Computed values

MgPb3S6Sn2 in P3m1, (0001) biaxial strain, ε = -0.5%; r²SCAN; a-axis lattice constant 4.063 angstrom; c-axis length 20.39 angstrom; ρ 6.128 g/cc; mean nearest-neighbor separation 2.867 angstrom; minimum first-shell distance around S 2.711 angstrom; maximum first-shell bond length around sulfur 2.989 angstrom
YTi2N3 in I4/mmm, on the lattice of YZr2N3; r²SCAN; mean nearest-neighbor separation 2.124 angstrom; mean Ti-site bond distance (CN = 6) 2.312 angstrom